Q: What does rev-vdW-DF2 give for the reaction HMe-amd* → Me-amd* + H* on Al-terminated NiAl(100) (HMe-amd: N,N'-dimethylacetamidine, Me-amd: N,N'-dimethylacetamidinate)?
A: The N-H distance in the transition state (breaking bond) is 1.56 Å, the magnitude of the transition state's imaginary frequency (rigid slab) is 1315 cm-1, the net Bader charge on the adsorbate in the transition state is -2.40 e and the zero-point correction to the forward barrier is -0.25 eV.